Computed values

crystal & space group & system & method & result & lab value \\
\hline
MgZnSe2 & P-4m2 & at 2 GPa & HSE03 & calculated smallest direct gap 2.810 eV & - \\
NbCo2Ni & P4/mmm & - & r²SCAN & volume 11.9 Å³ per atom & - \\
SrCoSi6 & P4/mmm & - & PBEsol+DMFT & largest lasting moment of a d shell in the paramagnet 0.044 μB; largest instantaneous moment of a d shell 1.323 μB; mass enhancement of the quasiparticles 1.053 & - \\
BaMg3O4 & Cmmm & - & PBEsol+D3(BJ) & lowest optical phonon at the zone centre (negative if imaginary) -58.16 cm⁻¹ & - \\
AgInTe2 & I-42d & -0.8% biaxial strain in the (100) plane & evGW0@r2SCAN & calculated band gap 0.92 eV & unstrained AgInTe2 (I-42d): band gap 1.0 eV (approximate) \\
TaTi2Mo9 & Immm & - & HSE06 & volume 15.6 Å³ per atom & - \\
La3AlC & Pm-3m & - & rev-vdW-DF2 & calculated band gap 0.00 eV & - \\
Sr2NH & P-3m1 & - & HSE06 & lowest optical phonon at the zone centre (negative if imaginary) 110.7 cm⁻¹ & - \\